Calculations on Au2In2BiSb (space group P-4m2, tetragonal) ((001) in-plane biaxial strain of +1%) with r2SCAN yield a N(E) within ~0.2 eV of EF of 0.341 states/eV per atom, a total energy per atom referenced to zero strain of 1.416 meV atom⁻¹ and an average in-plane stress (σxx + σyy)/2 (tensile > 0) of 0.923 GPa.
Calculations on In2PtAg (space group P4/mmm, tetragonal) with PBEsol yield a N(E) within ~0.2 eV of EF of 0.272 states/eV per atom, a shear modulus (VRH average) of 17.29 GPa, an aggregate Young's modulus Y (VRH) of 49.45 GPa, an elastic modulus C11 of 153.1 GPa, an elastic modulus C12 of 86.10 GPa and an elastic modulus C13 of 113.0 GPa.
With WC, we obtain for ScZrSi2P2 (space group P4mm, tetragonal) a N(E) within ~0.2 eV of EF of 0.484 states/eV per atom.
Calculations on CrB-type NiB (-4.5% strain along [010], no Poisson relaxation) with PBEsol yield a N(E) within ~0.2 eV of EF of 0.286 states/eV per atom, a ⟨vF⟩ of 4.498 10⁵ m/s, a total energy per atom referenced to zero strain of 29.32 meV atom⁻¹ and a uniaxial stress σ (positive in tension) of -28.49 GPa.
Calculations on Au2RuBr6 (space group R-3, rhombohedral) (in the Ag2RuBr6 lattice) with rVV10 yield a N(E) within ~0.2 eV of EF of 1.058 states/eV per atom, a spin polarisation near the Fermi level of -13.61 % and a maximum spin magnetic moment on a single atom of 0.553 μ_B.
Calculations on Pt2Au (space group I4/mmm, tetragonal) with HSE06 yield a N(E) within ~0.2 eV of EF of 0.863 states/eV per atom and a ⟨vF⟩ of 4.968 10⁵ m/s.
Calculations on VTi2S3Se3 (space group P3m1, trigonal) with optB88-vdW yield a N(E) within ~0.2 eV of EF of 0.375 states/eV per atom, a spin polarisation near the Fermi level of 8.85 % and a maximum spin magnetic moment on a single atom of 0.845 μ_B.
Calculations on ZrTi2S3Se3 (space group P3m1, trigonal) with r2SCAN+D3(BJ) yield a N(E) within ~0.2 eV of EF of 0.179 states/eV per atom.
With AM05, we obtain for Mn2InP2 (space group Cmmm, orthorhombic) (remark: not the ground state) a N(E) within ~0.2 eV of EF of 0.731 states/eV per atom, a spin polarisation near the Fermi level of -17.89 % and a maximum spin magnetic moment on a single atom of 1.346 μ_B.
With r2SCAN, we obtain for V4Pt (space group R-3m, rhombohedral) a N(E) within ~0.2 eV of EF of 0.943 states/eV per atom, an isotropically averaged Drude plasma energy of 4.225 eV, a Drude plasma frequency for light polarized in the basal plane of 4.036 eV, a ⟨ρλ⟩ (orientational average) of 9.895 10⁻¹⁶ Ω m², a ρλ perpendicular to the c-axis of 10.87 10⁻¹⁶ Ω m² and a c-axis resistivity–mean free path product of 8.386 10⁻¹⁶ Ω m².
With r2SCAN, we obtain for TiRuNiAl (space group P4mm, tetragonal) (in the TiRuRhAl lattice) a N(E) within ~0.2 eV of EF of 0.520 states/eV per atom and a ⟨vF⟩ of 3.147 10⁵ m/s.
With LDA, we obtain for Ru7Pd (space group Im-3m, cubic) a N(E) within ~0.2 eV of EF of 2.011 states/eV per atom.
Calculations on Sc2HfTe4 (space group Cmmm) (-1% biaxial strain in the (001) plane) with r2SCAN yield a N(E) within ~0.2 eV of EF of 0.584 states/eV per atom, a total energy per atom referenced to zero strain of 1.982 meV atom⁻¹ and an average in-plane stress (σxx + σyy)/2 (tensile > 0) of -1.147 GPa.
Calculations on Sr2ZnCd3Al2Si2 (space group C2, monoclinic) with r2SCAN+SOC yield a N(E) within ~0.2 eV of EF of 0.239 states/eV per atom.
With r2SCAN, we obtain for Ti2AlN (space group P63/mmc) (+0.5% biaxial strain in the (0001) plane) a N(E) within ~0.2 eV of EF of 0.454 states/eV per atom, a total energy per atom referenced to zero strain of 0.688 meV atom⁻¹ and an average in-plane stress (σxx + σyy)/2 (tensile > 0) of 1.735 GPa.
Calculations on Ag4Zn2Al (space group Cmmm, orthorhombic) with LDA (remark: doubtful) yield a N(E) within ~0.2 eV of EF of 0.338 states/eV per atom.
With HSE06, we obtain for A15 V3Ga (space group Pm-3n, cubic) (+3% biaxial (001) strain at constant perpendicular cell length) a N(E) within ~0.2 eV of EF of 1.078 states/eV per atom, a total energy per atom referenced to zero strain of 21.07 meV atom⁻¹ and an average in-plane stress (σxx + σyy)/2 (tensile > 0) of 9.045 GPa.
With r2SCAN, we obtain for L12 FePt3 ((001) in-plane biaxial strain of -1.6%) (remark: not the ground state) a N(E) within ~0.2 eV of EF of 0.711 states/eV per atom, a ⟨vF⟩ of 4.312 10⁵ m/s, a spin polarisation near the Fermi level of -25.85 %, a maximum spin magnetic moment on a single atom of 3.557 μ_B, a total energy per atom referenced to zero strain of 6.626 meV atom⁻¹ and an average in-plane stress (σxx + σyy)/2 (tensile > 0) of -4.968 GPa. In experiments on unstrained FePt3 (Pm-3m), the ordered moment is 3.3 μB (for Fe).
Calculations on FePdNi4 (space group F-43m, cubic) with r2SCAN yield a N(E) within ~0.2 eV of EF of 0.982 states/eV per atom, a spin polarisation near the Fermi level of -70.78 %, a shear modulus (VRH average) of 88.53 GPa, an aggregate Young's modulus Y (VRH) of 230.9 GPa, an elastic modulus C11 of 298.4 GPa and an elastic modulus C12 of 145.2 GPa.
With r2SCAN+rVV10, we obtain for Hf2CrN3 (space group Immm) (-1.5% biaxial strain in the (001) plane) a N(E) within ~0.2 eV of EF of 0.239 states/eV per atom, a spin polarisation near the Fermi level of -8.60 % and a maximum spin magnetic moment on a single atom of 2.644 μ_B.
Calculations on YZrAl4 (space group F-43m, cubic) with SOGGA yield a N(E) within ~0.2 eV of EF of 0.363 states/eV per atom, a shear modulus (VRH average) of 85.84 GPa, an aggregate Young's modulus Y (VRH) of 201.5 GPa, an elastic modulus C11 of 227.6 GPa, an elastic modulus C12 of 40.59 GPa and an elastic modulus C44 of 81.08 GPa.
Calculations on W2VSi2Ge (space group Cmmm, orthorhombic) (in the Ti2VSi2Ge lattice) with HSE06 yield a N(E) within ~0.2 eV of EF of 0.501 states/eV per atom.
Calculations on AgCu4Al3 (space group P3m1, trigonal) with PBEsol yield a N(E) within ~0.2 eV of EF of 0.308 states/eV per atom, a shear modulus (VRH average) of 33.89 GPa, an aggregate Young's modulus Y (VRH) of 93.00 GPa, an elastic modulus C11 of 175.8 GPa, an elastic modulus C12 of 99.34 GPa and an elastic modulus C13 of 88.68 GPa.
With WC, we obtain for Pt3Rh (space group P-6m2) a N(E) within ~0.2 eV of EF of 1.880 states/eV per atom and a ⟨vF⟩ of 2.947 10⁵ m/s.